compound, symmetry, functional, result
HMn₂P₂Rb, "I4mm, #107", r2SCAN, largest altermagnetic splitting 1.00 eV; mean altermagnetic splitting 0.336 eV; lead of the best altermagnetic order over the best other 15.8 meV per magnetic atom
Al₂CaHg₂, "I4/mmm, #139", r2SCAN, magnetic moment 0.0 μB/atom